Simulation summary

## Bi4Ru2O11 in P-1
r2SCAN meta-GGA results
shear modulus: 50.1 GPa
Young's modulus: 130 GPa
Poisson ratio: 0.30
density: 8.56 g/cm³
hydrostatic bulk modulus: 101 GPa
universal anisotropy index: 1.6

## VNi<sub>2</sub>Se<sub>4</sub> in C2/m
r2SCAN meta-GGA results
shear modulus: 44.8 GPa
Young's modulus: 112 GPa
Poisson ratio: 0.25
density: 6.39 g/cm³
hydrostatic bulk modulus: 74.5 GPa
universal anisotropy index: 0.09

## Cu<sub>2</sub>Ca<sub>3</sub>O<sub>4</sub>Cl<sub>2</sub> in I4/mmm
r2SCAN meta-GGA results
shear modulus: 46.7 GPa
Young's modulus: 115 GPa
Poisson ratio: 0.23
density: 4.00 g/cm³
hydrostatic bulk modulus: 48.0 GPa
universal anisotropy index: 2.7

## ZnHfGe<sub>2</sub> in P4/nmm
r2SCAN meta-GGA results
shear modulus: 69.2 GPa
Young's modulus: 173 GPa
Poisson ratio: 0.25
density: 9.56 g/cm³
hydrostatic bulk modulus: 113 GPa
universal anisotropy index: 0.31

## Al<sub>2</sub>Fe<sub>3</sub>B<sub>2</sub> in Cmmm
r2SCAN meta-GGA results
shear modulus: 123 GPa
Young's modulus: 298 GPa
Poisson ratio: 0.21
density: 5.77 g/cm³
hydrostatic bulk modulus: 170 GPa
universal anisotropy index: 0.39

## C<sub>20</sub>H<sub>40</sub>CoN<sub>4</sub>O<sub>12</sub> in P-1
r2SCAN+rVV10 results
shear modulus: 5.8 GPa
Young's modulus: 15.2 GPa
Poisson ratio: 0.31
density: 1.47 g/cm³
hydrostatic bulk modulus: 12.1 GPa
universal anisotropy index: 3.9

## FeSb<sub>3</sub>P<sub>6</sub>O<sub>24</sub> in R3
r2SCAN+U results
shear modulus: 48.6 GPa
Young's modulus: 119 GPa
Poisson ratio: 0.22
density: 3.69 g/cm³
hydrostatic bulk modulus: 70.4 GPa
universal anisotropy index: 0.48

## C<sub>14</sub>H<sub>21</sub>NO<sub>4</sub> in P-1
r2SCAN+rVV10 results
shear modulus: 5.0 GPa
Young's modulus: 13.2 GPa
Poisson ratio: 0.31
density: 1.33 g/cm³
hydrostatic bulk modulus: 11.4 GPa
universal anisotropy index: 1.9

## Al<sub>2</sub>Sr<sub>2</sub>BaAs<sub>4</sub> in C2/m
r2SCAN+rVV10 results
shear modulus: 20.8 GPa
Young's modulus: 51.9 GPa
Poisson ratio: 0.25
density: 4.22 g/cm³
hydrostatic bulk modulus: 28.5 GPa
universal anisotropy index: 2.2

## IrCa<sub>2</sub>Ge<sub>2</sub> in C2/m
r2SCAN meta-GGA results
shear modulus: 47.2 GPa
Young's modulus: 116 GPa
Poisson ratio: 0.23
density: 6.47 g/cm³
hydrostatic bulk modulus: 70.3 GPa
universal anisotropy index: 0.28

## LaYbO3 in Pnma
r2SCAN meta-GGA results
shear modulus: 68.9 GPa
Young's modulus: 179 GPa
Poisson ratio: 0.30
density: 8.10 g/cm³
hydrostatic bulk modulus: 150 GPa
universal anisotropy index: 0.07

## ZnAu<sub>6</sub>Ge<sub>2</sub> in C2/m
r2SCAN meta-GGA results
shear modulus: 12.2 GPa
Young's modulus: 35.2 GPa
Poisson ratio: 0.44
density: 14.2 g/cm³
hydrostatic bulk modulus: 85.7 GPa
universal anisotropy index: 8.5

## PtNb<sub>2</sub>S<sub>6</sub> in C2/m
r2SCAN+rVV10 results
shear modulus: 28.5 GPa
Young's modulus: 71.6 GPa
Poisson ratio: 0.25
density: 5.44 g/cm³
hydrostatic bulk modulus: 35.5 GPa
universal anisotropy index: 4.1

## Al<sub>2</sub>K<sub>2</sub>O<sub>3</sub>F<sub>2</sub> in C2/m
r2SCAN meta-GGA results
shear modulus: 23.9 GPa
Young's modulus: 61.0 GPa
Poisson ratio: 0.28
density: 2.60 g/cm³
hydrostatic bulk modulus: 45.2 GPa
universal anisotropy index: 1.1

## Na4UO5 in I4/m
r2SCAN meta-GGA results
shear modulus: 39.9 GPa
Young's modulus: 97.3 GPa
Poisson ratio: 0.22
density: 5.24 g/cm³
hydrostatic bulk modulus: 52.3 GPa
universal anisotropy index: 0.93

## AlGa<sub>2</sub>Ni<sub>4</sub>Y in R-3m
r2SCAN meta-GGA results
shear modulus: 58.7 GPa
Young's modulus: 153 GPa
Poisson ratio: 0.30
density: 7.16 g/cm³
hydrostatic bulk modulus: 125 GPa
universal anisotropy index: 0.37

## AuPd<sub>3</sub>Y<sub>4</sub> in Pmm2
r2SCAN meta-GGA results
shear modulus: 27.8 GPa
Young's modulus: 75.5 GPa
Poisson ratio: 0.36
density: 7.97 g/cm³
hydrostatic bulk modulus: 88.1 GPa
universal anisotropy index: 0.35

## SnGdO in P4/nmm
r2SCAN meta-GGA results
shear modulus: 34.6 GPa
Young's modulus: 90.1 GPa
Poisson ratio: 0.30
density: 7.74 g/cm³
hydrostatic bulk modulus: 75.7 GPa
universal anisotropy index: 0.95

## TaTiSbO<sub>6</sub> in P-1
r2SCAN meta-GGA results
shear modulus: 68.3 GPa
Young's modulus: 172 GPa
Poisson ratio: 0.26
density: 6.71 g/cm³
hydrostatic bulk modulus: 115 GPa
universal anisotropy index: 0.50

## TaZrCr<sub>2</sub>O<sub>8</sub> in Cmmm
r2SCAN+U results
shear modulus: 109 GPa
Young's modulus: 282 GPa
Poisson ratio: 0.29
density: 6.33 g/cm³
hydrostatic bulk modulus: 224 GPa
universal anisotropy index: 1.8

## SnCdCuAgSe<sub>4</sub> in I-4
r2SCAN+rVV10 results
shear modulus: 16.1 GPa
Young's modulus: 44.1 GPa
Poisson ratio: 0.37
density: 5.78 g/cm³
hydrostatic bulk modulus: 57.7 GPa
universal anisotropy index: 0.97

## Pt<sub>3</sub>CoZr<sub>2</sub>Si<sub>4</sub> in P-4m2
r2SCAN meta-GGA results
shear modulus: 91.2 GPa
Young's modulus: 235 GPa
Poisson ratio: 0.29
density: 10 g/cm³
hydrostatic bulk modulus: 182 GPa
universal anisotropy index: 0.12

## CoLa<sub>2</sub>Ge<sub>3</sub> in P6/mmm
r2SCAN meta-GGA results
shear modulus: 59.7 GPa
Young's modulus: 144 GPa
Poisson ratio: 0.21
density: 6.86 g/cm³
hydrostatic bulk modulus: 81.3 GPa
universal anisotropy index: 0.11

## Ni<sub>4</sub>Ca<sub>4</sub>Ge<sub>3</sub> in Cmcm
r2SCAN meta-GGA results
shear modulus: 33.4 GPa
Young's modulus: 87.3 GPa
Poisson ratio: 0.30
density: 4.82 g/cm³
hydrostatic bulk modulus: 73.4 GPa
universal anisotropy index: 0.85